First-principles data

W2PdB2 in Immm by DFT (PBE) -> volume per atom 11 Å^3/atom
In2AlN3 in I-4m2, no. 119 by r2SCAN meta-GGA -> volume per atom 14 Å^3/atom